DFT results

DFT-HSE06 gives monoclinic LuCu<sub>4</sub>Rh<sub>3</sub>S<sub>8</sub>O<sub>32</sub> in C2/m, monoclinic a theoretical E<sub>gap</sub> with SO coupling of 1.84 eV, a density of 3.75 g cm⁻³ and an energy relative to competing phases of 51 meV atom⁻¹. HSEsol predicts that monoclinic Ag<sub>24</sub>SbP<sub>7</sub>Se<sub>32</sub> in Cm, monoclinic has a theoretical E<sub>gap</sub> with SO coupling of 1.27 eV, a density of 5.86 g cm⁻³ and an energy relative to competing phases of 1 meV atom⁻¹. DFT-HSE06 gives triclinic Na<sub>24</sub>Er<sub>7</sub>GaBr<sub>48</sub> (sodium erbium gallium bromide) in P-1, triclinic (remark: 4f levels left out) a theoretical E<sub>gap</sub> with SO coupling of 3.87 eV.